DFT results

wurtzite InN (P63mc), (10-10) surface, 9.2 Å film; DFT-LDA; VBM depth below vacuum: 5.5 eV
tetragonal ordered Ta₀.₅Nb₀.₅Te₄ (P422, No. 89); GGA-PBE; volume: 31 Å³/atom
zinc-blende gallium(III) arsenide (F4̄3m, No. 216); GGA-PBEsol (remark: doubtful: it includes the strain energy of another functional's geometry); enthalpy of formation: -0.3 eV per atom; vs measured: formation enthalpy -0.368 eV/atom (298 K)
hexagonal titanium tantalum silicide TiTaSi₂ (P6̄m2, No. 187), Nb(Ta) defect, 1-in-9 replacement; GGA-PBEsol; DOS near E_F (about ±0.4 eV): 0.501 states/eV per atom
hexagonal gallium(II) sulfide (P6₃mc, No. 186), 2D sheet, 3L; PBE0@PBE; E_vac − E_CBM: 3.4 eV
orthorhombic Ni₃Sn intermetallic (Pmmn, No. 59), (100) slab, 6.3 Å thick film; DFT-LDA; WF: 5.0 eV
rhombohedral Fe₄CoNi₂ intermetallic (R3̄m, No. 166); MEAM (force field); volume: 12 Å³/atom
trigonal SnGe₄Si (P3m1, No. 156), (112̄0) slab, 4.1 Å slab, dangling bonds saturated with H; rev-vdW-DF2; computed E_gap: 1.7 eV